Computed values

At the r2SCAN level, an O atom (bonded to 1 In, 1 Ga and 2 Zn; 2.26 Å from the defect) at interstitial H (charge -1; as a hydroxyl; nearest metals Zn at 2.4 Å, Zn at 2.4 Å, Ga at 2.8 Å, In at 2.9 Å and Ga at 3.0 Å) in amorphous indium gallium zinc oxide with an atomic ratio of In:Ga:Zn = 2:1:1 (remark: such values missed their lab check; a learned potential made the glass; it may ionize in a larger cell; metals trap two of the electrons, and in HSE06 such forms are almost never as stable as charge +1) shows a C_Q(¹⁷O) of 4.03 MHz and an EFG asymmetry parameter η of 0.56.
According to r2SCAN, an O atom (bonded to 1 In and 3 Zn at 2.00 to 2.17 Å) in amorphous In-Zn mixed oxide with a molar In-to-Zn ratio of 1:2 (defect-free, quenched sample 4) (remark: such values missed their lab check; a learned potential made the glass; the sign means little, as η is near 1) has a C_Q(¹⁷O) of -2.21 MHz and an EFG asymmetry parameter η of 0.95.
According to r2SCAN, an O atom (bonded to 3 In and 1 Zn; 3.97 Å from the defect) at an O vacancy with one H 3.6 Å away (charge -1; as H on metal; the missing O was bonded to 1 In and 3 Zn; the metals nearest to the vacant site are In at 2.0 Å, Zn at 2.1 Å, In at 2.4 Å, In at 2.6 Å and Zn at 3.1 Å) in amorphous In-Zn mixed oxide with a molar In-to-Zn ratio of 1:1 (remark: such values missed their lab check; a learned potential made the glass; it may ionize in a larger cell; metals trap two of the electrons, and in HSE06 such forms are almost never as stable as charge +1) has a C_Q(¹⁷O) of -2.22 MHz and an EFG asymmetry parameter η of 0.75.
According to r2SCAN, an O atom (bonded to 3 Ga; 3.56 Å from the defect) at interstitial H (charge -1; as H on metal; nearest metals Ga at 1.7 Å, Ga at 1.8 Å, Ga at 2.7 Å, Ga at 3.2 Å and Ga at 3.2 Å) in amorphous In-Ga mixed oxide with a molar In-to-Ga ratio of 1:5 (remark: such values missed their lab check; a learned potential made the glass; usually not the lowest form at this charge) has a C_Q(¹⁷O) of 5.69 MHz and an EFG asymmetry parameter η of 0.81.
At the r2SCAN level, an O atom (bonded to 4 In; 2.87 Å from the defect) at an O vacancy holding one H (charge -1; as H on metal; the missing O was bonded to 1 In, 1 Ga and 2 Zn; nearest metals Ga at 1.7 Å, Zn at 1.9 Å, Zn at 1.9 Å, In at 2.6 Å and Ga at 3.2 Å) in amorphous indium gallium zinc oxide with an atomic ratio of In:Ga:Zn = 4:2:3 (remark: such values missed their lab check; a learned potential made the glass; metals trap two of the electrons, and in HSE06 such forms are almost never as stable as charge +1) shows a C_Q(¹⁷O) of -2.02 MHz and an EFG asymmetry parameter η of 0.89.
According to r2SCAN, an O atom (bonded to 4 In and 1 Ga at 2.10 to 2.61 Å) in amorphous indium gallium zinc oxide with an atomic ratio of In:Ga:Zn = 1:2:1 (defect-free, quenched sample 7) (remark: such values missed their lab check; a learned potential made the glass) has a C_Q(¹⁷O) of 1.94 MHz and an EFG asymmetry parameter η of 0.32.
At the r2SCAN level, an O atom (bonded to 4 Zn; 2.98 Å from the defect) at an O vacancy with one H 4.4 Å away (charge -1; as H on metal; the missing O was bonded to 2 In and 2 Zn; the metals nearest to the vacant site are In at 1.8 Å, In at 2.0 Å, Zn at 2.2 Å, Zn at 3.2 Å and In at 3.5 Å) in amorphous In-Zn oxide (In:Zn = 2:1) (remark: such values missed their lab check; a learned potential made the glass; the structure isn't a minimum in HSE06; it may ionize in a larger cell; metals trap two of the electrons, and in HSE06 such forms are almost never as stable as charge +1) shows a C_Q(¹⁷O) of -1.12 MHz and an EFG asymmetry parameter η of 0.79.
At the HSE06 on r2SCAN geometries level, an O atom (bonded to 1 In and 2 Zn at 1.88 to 2.12 Å) in amorphous indium gallium zinc oxide with an atomic ratio of In:Ga:Zn = 5:1:6 (defect-free, quenched sample 6) (remark: such values missed their lab check; a learned potential made the glass) shows a C_Q(¹⁷O) of 3.66 MHz.
At the HSE06 on r2SCAN geometries level, an O atom (bonded to 3 In and 1 Ga at 1.85 to 2.41 Å) in amorphous indium gallium zinc oxide with an atomic ratio of In:Ga:Zn = 3:2:1 (defect-free, quenched sample 4) (remark: such values missed their lab check; a learned potential made the glass) shows a C_Q(¹⁷O) of 2.67 MHz.
According to HSE06 on r2SCAN geometries, an O atom (neighbours Ga at 1.84 Å (which has 4 O), Ga at 1.90 Å (4 O), Ga at 1.91 Å (4 O); 2.87 Å from the defect) at an O vacancy holding one H (charge +1; as H on metal; the missing O was bonded to 1 Ga and 2 Zn; nearest metals Zn at 1.6 Å, Zn at 1.9 Å, Ga at 2.8 Å, Ga at 3.2 Å and Ga at 3.4 Å) in amorphous Ga-Zn mixed oxide with a molar Ga-to-Zn ratio of 1:1 (remark: such values missed their lab check; a learned potential made the glass; includes a lasting rearrangement of the glass) has a C_Q(¹⁷O) of 6.05 MHz and an EFG asymmetry parameter η of 0.50.
At the LAK on r2SCAN geometries level, an O atom (bonded to 2 Ga and 2 Zn; 2.86 Å from the defect) at interstitial H (charge -1; as a hydroxyl; nearest metals Zn at 2.3 Å, Zn at 2.5 Å, Ga at 2.6 Å, Ga at 2.6 Å and Zn at 2.7 Å) in amorphous indium gallium zinc oxide with an atomic ratio of In:Ga:Zn = 1:3:6 (remark: such values missed their lab check; a learned potential made the glass; it may ionize in a larger cell; metals trap two of the electrons, and in HSE06 such forms are almost never as stable as charge +1) shows a C_Q(¹⁷O) of -3.13 MHz.
According to r2SCAN, an O atom (bonded to 1 In and 2 Ga; 2.36 Å from the defect) at an O vacancy with one H 2.6 Å away (charge -1; as H on metal; the missing O was bonded to 3 In; the metals nearest to the vacant site are In at 1.5 Å, In at 2.0 Å, In at 2.3 Å, Ga at 3.1 Å and Zn at 3.2 Å) in amorphous In-Ga-Zn oxide (In:Ga:Zn = 2:3:1) (remark: such values missed their lab check; a learned potential made the glass; metals trap two of the electrons, and in HSE06 such forms are almost never as stable as charge +1) has a C_Q(¹⁷O) of 5.02 MHz and an EFG asymmetry parameter η of 0.72.
According to r2SCAN, an O atom (bonded to 2 Ga and 1 Zn; 3.03 Å from the defect) at an O vacancy with one H 2.3 Å away (charge -1; as H on metal; the missing O was bonded to 2 In and 1 Ga; the metals nearest to the vacant site are Ga at 1.4 Å, In at 1.8 Å, In at 2.2 Å, Ga at 3.3 Å and Zn at 3.5 Å) in a-InGaZnO₄ obtained at a quenching rate of 3 K ps⁻¹ (remark: such values missed their lab check; a learned potential made the glass; metals trap two of the electrons, and in HSE06 such forms are almost never as stable as charge +1) has a C_Q(¹⁷O) of 5.39 MHz and an EFG asymmetry parameter η of 0.20.
According to LAK on r2SCAN geometries, an O atom (neighbours Ga at 1.88 Å (which has 4 O), In at 2.18 Å (5 O), In at 2.19 Å (6 O), In at 2.22 Å (5 O); 3.11 Å from the defect) at interstitial H (charge -1; as H on metal; nearest metals In at 1.9 Å, In at 2.3 Å, Ga at 3.0 Å, Ga at 3.1 Å and In at 3.2 Å) in amorphous In-Ga oxide (In:Ga = 2:1) (remark: such values missed their lab check; a learned potential made the glass; usually not the lowest form at this charge) has a C_Q(¹⁷O) of -2.30 MHz and an EFG asymmetry parameter η of 0.75.
According to r2SCAN, an O atom (bonded to 3 In and 1 Zn at 2.04 to 2.25 Å) in amorphous In-Zn mixed oxide with a molar In-to-Zn ratio of 1:3 (defect-free, quenched sample 6) (remark: such values missed their lab check; a learned potential made the glass) has a C_Q(¹⁷O) of 2.26 MHz and an EFG asymmetry parameter η of 0.65.
At the LAK on r2SCAN geometries level, an O atom (bonded to 3 Ga; 3.00 Å from the defect) at an O vacancy with two H 3.4 and 5.8 Å away (charge +2; as one H on metal and a hydroxyl; the missing O was bonded to 2 Ga and 1 Zn; the metals nearest to the vacant site are Ga at 1.7 Å, Ga at 2.0 Å, Zn at 2.2 Å, Ga at 3.3 Å and Zn at 3.4 Å) in amorphous Ga-Zn mixed oxide with a molar Ga-to-Zn ratio of 2:1 (remark: such values missed their lab check; a learned potential made the glass; includes a lasting rearrangement of the glass) shows a C_Q(¹⁷O) of 4.21 MHz.
According to LAK on r2SCAN geometries, an O atom (bonded to 2 Ga and 1 Zn; to 2 Ga and 2 Zn without the defect; 2.93 Å from the defect) at interstitial H (charge -1; as H on metal; nearest metals Zn at 1.6 Å, Zn at 1.7 Å, Ga at 2.7 Å, Zn at 3.0 Å and Ga at 3.5 Å) in amorphous Ga-Zn oxide (Ga:Zn = 1:2) (remark: such values missed their lab check; a learned potential made the glass; usually not the lowest form at this charge; includes a lasting rearrangement of the glass) has a C_Q(¹⁷O) of 3.53 MHz.
According to r2SCAN, an O atom (bonded to 2 Ga and 1 Zn; 3.61 Å from the defect) at an O vacancy (charge 0; the missing O was bonded to 3 Ga; nearest metals Ga at 1.5 Å, Ga at 1.7 Å, Ga at 2.4 Å, Ga at 3.1 Å and Ga at 3.4 Å) in amorphous Ga-Zn mixed oxide with a molar Ga-to-Zn ratio of 5:1 (remark: such values missed their lab check; a learned potential made the glass) has a C_Q(¹⁷O) of 5.37 MHz and an EFG asymmetry parameter η of 0.67.
At the HSE06 on r2SCAN geometries level, an O atom (bonded to 4 Zn; 3.85 Å from the defect) at an O vacancy holding one H (charge -1; as H on metal; the missing O was bonded to 1 Ga and 3 Zn; nearest metals Zn at 1.6 Å, Zn at 2.2 Å, Zn at 2.2 Å, Ga at 2.3 Å and Zn at 3.3 Å) in amorphous Ga-Zn oxide (Ga:Zn = 1:5) (remark: such values missed their lab check; a learned potential made the glass; it may ionize in a larger cell; metals trap two of the electrons, and in HSE06 such forms are almost never as stable as charge +1; the sign means little, as η is near 1) shows a C_Q(¹⁷O) of -1.88 MHz.
At the HSE06 on r2SCAN geometries level, an O atom (bonded to 4 In at 2.14 to 2.29 Å) in amorphous In-Zn mixed oxide with a molar In-to-Zn ratio of 5:1 (defect-free, quenched sample 7) (remark: such values missed their lab check; a learned potential made the glass) shows a C_Q(¹⁷O) of -1.11 MHz.
At the HSE06 on r2SCAN geometries level, an O atom (bonded to 1 In and 2 Ga; 2.13 Å from the defect) at interstitial H (charge -1; as a hydroxyl; nearest metals Ga at 2.6 Å, In at 2.7 Å, In at 2.9 Å, In at 2.9 Å and Ga at 2.9 Å) in amorphous In-Ga mixed oxide with a molar In-to-Ga ratio of 1:1 (remark: such values missed their lab check; a learned potential made the glass; metals trap two of the electrons, and in HSE06 such forms are almost never as stable as charge +1) shows a C_Q(¹⁷O) of 3.88 MHz.
According to r2SCAN, an O atom (bonded to 1 In and 2 Ga; 2.87 Å from the defect) at interstitial H (charge +1; as a hydroxyl; nearest metals Ga at 2.4 Å, In at 2.8 Å, Ga at 2.8 Å, Ga at 3.0 Å and In at 3.1 Å) in amorphous indium gallium zinc oxide with an atomic ratio of In:Ga:Zn = 1:4:1 (remark: such values missed their lab check; a learned potential made the glass) has a C_Q(¹⁷O) of 5.45 MHz and an EFG asymmetry parameter η of 0.15.
According to r2SCAN, an O atom (bonded to 4 Zn; 3.48 Å from the defect) at an O vacancy (charge 0; the missing O was bonded to 4 Zn; nearest metals Zn at 1.6 Å, Zn at 1.8 Å, Zn at 1.8 Å, Zn at 2.2 Å and Zn at 2.7 Å) in amorphous In-Zn mixed oxide with a molar In-to-Zn ratio of 1:5 (remark: such values missed their lab check; a learned potential made the glass; it may ionize in a larger cell) has a C_Q(¹⁷O) of 2.83 MHz and an EFG asymmetry parameter η of 0.78.
At the LAK on r2SCAN geometries level, an O atom (bonded to 2 In and 2 Ga; 2.72 Å from the defect) at an O vacancy holding two H (charge 0; as two H on metals; the missing O was bonded to 3 Ga; nearest metals Ga at 1.9 Å, Ga at 2.3 Å, Ga at 2.4 Å, Ga at 2.9 Å and Ga at 3.0 Å) in amorphous In-Ga mixed oxide with a molar In-to-Ga ratio of 1:2 (remark: such values missed their lab check; a learned potential made the glass) shows a C_Q(¹⁷O) of -1.42 MHz.
At the HSE06 on r2SCAN geometries level, an O atom (bonded to 3 In and 1 Zn; 2.87 Å from the defect) at interstitial H (charge +1; as a hydroxyl; nearest metals Zn at 2.3 Å, In at 2.6 Å, In at 2.6 Å, In at 2.6 Å and In at 3.0 Å) in amorphous indium gallium zinc oxide with an atomic ratio of In:Ga:Zn = 3:1:1 (remark: such values missed their lab check; a learned potential made the glass; the structure isn't a minimum in HSE06; includes a lasting rearrangement of the glass) shows a C_Q(¹⁷O) of 1.32 MHz.
According to r2SCAN, an O atom (bonded to 1 In, 1 Ga and 1 Zn; 3.13 Å from the defect) at an O vacancy (charge 0; the missing O was bonded to 1 In, 1 Ga and 2 Zn; nearest metals Ga at 1.6 Å, Zn at 1.7 Å, In at 2.1 Å, Zn at 2.6 Å and Ga at 3.3 Å) in amorphous indium gallium zinc oxide with an atomic ratio of In:Ga:Zn = 1:1:4 (remark: such values missed their lab check; a learned potential made the glass) has a C_Q(¹⁷O) of 3.85 MHz and an EFG asymmetry parameter η of 0.79.
At the r2SCAN level, an O atom (neighbours Ga at 1.84 Å (which has 4 O), Ga at 1.85 Å (4 O), Ga at 2.11 Å (6 O); 3.77 Å from the defect) at an O vacancy (charge +2; the missing O was bonded to 3 Ga; nearest metals Ga at 1.6 Å, Ga at 2.5 Å, Ga at 2.7 Å, Ga at 3.2 Å and Ga at 3.3 Å) in amorphous form of Ga₂O₃ (remark: such values missed their lab check; a learned potential made the glass) shows a C_Q(¹⁷O) of 5.60 MHz and an EFG asymmetry parameter η of 0.51.
At the r2SCAN level, an O atom (bonded to 3 In and 1 Zn; 3.22 Å from the defect) at an O vacancy with one H 2.1 Å away (charge -1; as H on metal; the missing O was bonded to 3 In; the metals nearest to the vacant site are In at 1.8 Å, In at 2.1 Å, In at 2.5 Å, In at 3.7 Å and In at 3.7 Å) in amorphous indium gallium zinc oxide with an atomic ratio of In:Ga:Zn = 3:1:2 (remark: such values missed their lab check; a learned potential made the glass; the structure isn't a minimum in HSE06; it may ionize in a larger cell; metals trap two of the electrons, and in HSE06 such forms are almost never as stable as charge +1) shows a C_Q(¹⁷O) of 1.91 MHz and an EFG asymmetry parameter η of 0.84.
According to HSE06 on r2SCAN geometries, an O atom (bonded to 2 In and 1 Ga at 1.82 to 2.15 Å) in amorphous In-Ga mixed oxide with a molar In-to-Ga ratio of 3:1 (defect-free, quenched sample 7) (remark: such values missed their lab check; a learned potential made the glass; the sign means little, as η is near 1) has a C_Q(¹⁷O) of 3.72 MHz.
According to LAK on r2SCAN geometries, an O atom (bonded to 2 Ga and 1 Zn; 3.21 Å from the defect) at an O vacancy holding one H (charge -1; as H on metal; the missing O was bonded to 2 Ga and 1 Zn; nearest metals Ga at 1.5 Å, Ga at 1.7 Å, Zn at 2.3 Å, Ga at 3.2 Å and Ga at 3.3 Å) in amorphous indium gallium zinc oxide with an atomic ratio of In:Ga:Zn = 1:3:2 (remark: such values missed their lab check; a learned potential made the glass; metals trap two of the electrons, and in HSE06 such forms are almost never as stable as charge +1) has a C_Q(¹⁷O) of 4.17 MHz.